DFT results

DFT-r2SCAN run on trigonal CaBeAlCN (P3m1, trigonal) finished: net moment = 0.00 μB per atom
DFT-r2SCAN run on orthorhombic TaO(AsO4) (P212121, orthorhombic) finished: net moment = 0.00 μB per atom
r²SCAN+rVV10 run on BaTeF6 (P212121) finished: net moment = 0.00 μB per atom
DFT-r2SCAN run on orthorhombic La6TiRu2N9 (Immm, orthorhombic) finished: net moment = 0.00 μB per atom
optB86b-vdW run on ε-GaSe finished: net moment = 0.00 μB per atom
r²SCAN+D4 run on monoclinic TiV6O17 (C2/m, monoclinic) finished: net moment = 0.00 μB per atom
r²SCAN+rVV10 run on monoclinic InGa2Sb3 (Cc, monoclinic) finished: net moment = 0.00 μB per atom
r²SCANh run on monoclinic NdNbO4 (P2/c, monoclinic) (remark: 4f moments left out) finished: net moment = 0.00 μB per atom